DFT results

Task: estimate the r²SCAN + Boltzmann transport result for CsCl-type NiAl(110) with 4.3 Cl atoms per nm², deposited at random and annealed (mean of 2 samples, 93 Å² surface cell) (remark: this method missed its lab check on pure metals).
Answer: fraction of drift momentum lost in surface scattering, 1 - p (0 if specular) 0.636, excess resistivity × film thickness per surface, thick-film limit, mean over current directions 8.81 μΩ cm nm, resistivity size-effect coefficient per surface, Δρ × t, thick-film limit, transport along [001] 7.03 μΩ cm nm and resistivity size-effect coefficient per surface, Δρ × t, thick-film limit, transport along [1$\bar{1}$0] 10.58 μΩ cm nm

Task: estimate the PBEsol + Boltzmann transport result for fcc-Ir(111) + 1 F adatom/cell (102 Å² surface cell) (remark: the same calculation in r2SCAN missed its lab check).
Answer: fraction of drift momentum lost in surface scattering, 1 - p (0 if specular) 0.627, (ρ$_{film}$ − ρ$_{0}$)·t/2 for a thick film with two identical surfaces 3.68 μΩ cm nm, effective diffuse-scattering area per defect 9.4 Å² and added resistivity × thickness versus the clean surface, scaled to one defect per nm² 0.55 μΩ cm nm

Task: estimate the PBEsol + Boltzmann transport result for fcc-Rh(100) + 1 F adatom/cell (116 Å² surface cell) (remark: the same calculation in r2SCAN missed its lab check).
Answer: fraction of drift momentum lost in surface scattering, 1 - p (0 if specular) 0.489, (ρ$_{film}$ − ρ$_{0}$)·t/2 for a thick film with two identical surfaces 3.28 μΩ cm nm, effective diffuse-scattering area per defect 12.5 Å² and added resistivity × thickness versus the clean surface, scaled to one defect per nm² 0.84 μΩ cm nm

Q: What does PBEsol + Boltzmann transport give for hcp Ru(10$\bar{1}$0) with an O coverage of 7.6 atoms/nm², randomly deposited and annealed (mean of 2 samples, cut with its top layer 0.78 Å above the next, 92 Å² surface cell) (remark: the same calculation in r2SCAN missed its lab check; the samples are probably one ordered structure)?
A: The fraction of drift momentum lost in surface scattering, 1 - p (0 if specular) is 0.798, the excess resistivity × film thickness per surface, thick-film limit, mean over current directions is 5.41 μΩ cm nm, the resistivity size-effect coefficient per surface, Δρ × t, thick-film limit, transport along [1$\bar{2}$10] is 7.07 μΩ cm nm and the resistivity size-effect coefficient per surface, Δρ × t, thick-film limit, transport along [0001] is 3.75 μΩ cm nm.

Q: What does PBEsol + Boltzmann transport give for the Al-terminated θ-CuAl$_{2}$(001) surface with one H adatom per supercell (144 Å² surface cell) (remark: the same calculation in r2SCAN missed its lab check on pure metals)?
A: The fraction of drift momentum lost in surface scattering, 1 - p (0 if specular) is 0.218, the (ρ$_{film}$ − ρ$_{0}$)·t/2 for a thick film with two identical surfaces is 4.15 μΩ cm nm, the effective diffuse-scattering area per defect is 6.6 Å² and the added resistivity × thickness versus the clean surface, scaled to one defect per nm² is 1.26 μΩ cm nm.

Task: estimate the PBEsol + Boltzmann transport result for bcc W(100) with an ordered adlayer of one H atom per primitive surface cell (primitive surface cell) (remark: the same calculation in r2SCAN missed its lab check; the bare face reconstructs in a wider cell; the layer's order was imposed; the layer has no moiré or disorder to scatter from).
Answer: fraction of drift momentum lost in surface scattering, 1 - p (0 if specular) 0.761 and (ρ$_{film}$ − ρ$_{0}$)·t/2 for a thick film with two identical surfaces 13.18 μΩ cm nm

Q: What does LAK + Boltzmann transport give for bcc Mo(100) roughened by 0.75 monolayer of its own atoms on random lattice sites (mean of 2 samples, 159 Å² surface cell) (remark: the same calculation in r2SCAN missed its lab check; the bare face reconstructs in this cell)?
A: The fraction of drift momentum lost in surface scattering, 1 - p (0 if specular) is 0.838 and the (ρ$_{film}$ − ρ$_{0}$)·t/2 for a thick film with two identical surfaces is 11.27 μΩ cm nm.